Crystal & Symmetry & System & Theory & Displacement Δz from the ideal bulk site along the outward normal of the vicinal surface [angstrom] & Mean bond strain with respect to the bulk crystal [%] & Occupied d-band center relative to the Fermi level [eV] \\
\hline
RuAl & Pm$\bar{3}$m & [001]-oriented step edge on the (110) face, stepped (320) surface, 10.5 Å terraces separated by unreconstructed monolayer-high steps, edge termination favored by PBEsol at the middle of the chemical potential range, least coordinated site Al with 8 neighbors, 0.5 Al atoms per period above the bulk-plus-terrace count, evaluated for the Ru atom having 13 neighbors in a 3.09 Å radius & DFT (PBEsol) & 0.06 & 0.2 & -2.24 \\